{"compound": "Ba2SiGe3", "space_group": "C2221", "method": "PBEsol", "average bond length from Si to its 3 closest atoms [angstrom]": 2.500}